Calculated properties

Ni6PdPt [#123]; PBEsol; formation energy: 0.0 eV per atom
InGaSb2 [P3m1]; PBEsol; frequency of the lowest Γ-point optical mode (negative values denote imaginary frequencies): 31.11 cm^-1